First-principles data

Task: estimate the r2SCAN + T-matrix and Boltzmann transport result for Sb on Si's site in 4H-SiC [P63mc] (4H polytype, hexagonal (h) Si site, charge +1, no free-carrier scattering, 1e20 defects/cm³, averaged over directions) (remark: this method missed its lab check on dopants that give free carriers; the defect's scattering is probably a little low).
Answer: lattice thermal conductivity at 200 K 254 W/(m K), lattice thermal conductivity at 400 K 126 W/(m K) and lattice thermal conductivity at 600 K 87.7 W/(m K)

Task: estimate the PBEsol (partly with r2SCAN force constants) + T-matrix and Boltzmann transport result for boron substituting for magnesium in MgO [#225] (off-centre B configuration, q = +1, n_def = 1 × 10^20 cm^-3, phonon–electron scattering omitted) (remark: the same calculation in r2SCAN missed its lab check on dopants that give free carriers; the defect's scattering is probably a little low).
Answer: lattice thermal conductivity at 200 K 60.0 W/(m K), lattice thermal conductivity at 400 K 30.9 W/(m K) and lattice thermal conductivity at 600 K 20.7 W/(m K)

Task: estimate the HSE06 (partly with r2SCAN force constants) + T-matrix and Boltzmann transport result for an interstitial platinum atom in diamond cubic Si [#227] (neutral charge state, defect density 1×10²⁰ cm⁻³) (remark: the same calculation in r2SCAN missed its lab check; from a small supercell, whose images affect the defect strongly; rough, as an atom is too loosely held to be harmonic).
Answer: lattice thermal conductivity at 200 K 72.5 W/(m K), lattice thermal conductivity at 400 K 46.8 W/(m K) and lattice thermal conductivity at 600 K 35.6 W/(m K)

Q: What does r2SCAN + T-matrix and Boltzmann transport give for a vacancy on Ga's site in 3C-GaP (1E20 defects/cc, defect charge -3, free-carrier scattering off) (remark: this method missed its lab check on dopants that give free carriers; the defect's scattering is probably a little low; the change in the bonds probably reaches beyond the atoms calculated; a lower structure may have been missed; this charge state may not be the stable one)?
A: The lattice thermal conductivity at 200 K is 43.9 W/(m K), the lattice thermal conductivity at 400 K is 26.2 W/(m K) and the lattice thermal conductivity at 600 K is 19.6 W/(m K).

Task: estimate the PBEsol (partly with r2SCAN force constants) + T-matrix and Boltzmann transport result for an interstitial sodium atom in zinc-blende Ge0.5Si0.5 [#216] (ordered cell, defect charge +1, defect density 1e20 cm⁻³, scattering by free carriers not included) (remark: the same calculation in r2SCAN missed its lab check on dopants that give free carriers; the real, disordered material conducts heat much less well).
Answer: lattice thermal conductivity at 200 K 111 W/(m K), lattice thermal conductivity at 400 K 56.5 W/(m K) and lattice thermal conductivity at 600 K 38.1 W/(m K)

Q: What does r2SCAN + T-matrix and Boltzmann transport give for an indium substitutional in diamond-cubic Ge (1E20 defects/cc, defect charge -1, free-carrier scattering off) (remark: this method missed its lab check on dopants that give free carriers)?
A: The lattice thermal conductivity at 200 K is 63.8 W/(m K), the lattice thermal conductivity at 400 K is 33.4 W/(m K) and the lattice thermal conductivity at 600 K is 22.7 W/(m K).

Q: What does PBEsol (partly with r2SCAN force constants) + T-matrix and Boltzmann transport give for calcium substituting for aluminum in 2H-AlN (-1 charge state, 1 × 10²⁰ defects per cm³, excluding scattering by free carriers, isotropic average) (remark: the same calculation in r2SCAN missed its lab check on dopants that give free carriers; the defect's scattering is probably a little low)?
A: The lattice thermal conductivity at 200 K is 220 W/(m K), the lattice thermal conductivity at 400 K is 114 W/(m K) and the lattice thermal conductivity at 600 K is 79.6 W/(m K).

Task: estimate the r2SCAN + T-matrix and Boltzmann transport result for Li on C's site in C [Fd-3m] (charge +1, 2 unpaired electrons, Li relaxed off the site, no free-carrier scattering, 1e20 defects/cm³) (remark: this method missed its lab check on dopants that give free carriers; leaves out scattering by the defect's spin or reorientation; rough, as an atom is too loosely held to be harmonic).
Answer: lattice thermal conductivity at 200 K 1210 W/(m K), lattice thermal conductivity at 400 K 516 W/(m K) and lattice thermal conductivity at 600 K 425 W/(m K)

Q: What does HSE06 (partly with r2SCAN force constants) + T-matrix and Boltzmann transport give for hydrogen substituting for phosphorus in zinc-blende InP (off-centre H configuration, q = +2, n_def = 1 × 10^20 cm^-3, phonon–electron scattering omitted) (remark: the same calculation in r2SCAN missed its lab check on dopants that give free carriers; the defect's scattering is probably a little low)?
A: The lattice thermal conductivity at 200 K is 21.9 W/(m K), the lattice thermal conductivity at 400 K is 13.4 W/(m K) and the lattice thermal conductivity at 600 K is 9.85 W/(m K).

Q: What does HSE06 (partly with r2SCAN force constants) + T-matrix and Boltzmann transport give for P on O's site in alpha-Al2O3 [R-3c] (neutral, 1 unpaired electron, 1e20 defects/cm³, averaged over directions) (remark: the same calculation in r2SCAN missed its lab check; leaves out scattering by the defect's spin or reorientation)?
A: The lattice thermal conductivity at 200 K is 46.2 W/(m K), the lattice thermal conductivity at 400 K is 21.0 W/(m K) and the lattice thermal conductivity at 600 K is 14.3 W/(m K).

Q: What does r2SCAN + T-matrix and Boltzmann transport give for erbium substituting for zinc in GaInZnO4 [#160] (ordered host, defect charge +1, defect density 1E20/cm³, carrier scattering of phonons omitted, direction-averaged) (remark: this method missed its lab check on dopants that give free carriers; the defect's scattering is probably a little low; the real, disordered material conducts heat much less well)?
A: The lattice thermal conductivity at 200 K is 28.5 W/(m K), the lattice thermal conductivity at 400 K is 13.5 W/(m K) and the lattice thermal conductivity at 600 K is 9.10 W/(m K).

Task: estimate the HSE06 (partly with r2SCAN force constants) + T-matrix and Boltzmann transport result for arsenic substituting for nitrogen in BN [#216] (neutral charge state, defect density 1×10²⁰ cm⁻³) (remark: the same calculation in r2SCAN missed its lab check).
Answer: lattice thermal conductivity at 200 K 564 W/(m K), lattice thermal conductivity at 400 K 314 W/(m K) and lattice thermal conductivity at 600 K 268 W/(m K)